Si_i in cubic gallium monophosphide (in the q = +2 charge state) was studied in r2SCAN, where its Si–P distance to the 4 nearest P neighbors equals 2.36 Å, its spring constant along the Si–P axis for each of the 4 nearest P atoms equals 3.7 eV/Å², its Si–Ga distance to the 6 nearest Ga neighbors equals 2.90 Å and its spring constant along the Si–Ga axis for each of the 6 nearest Ga atoms equals 2.5 eV/Å².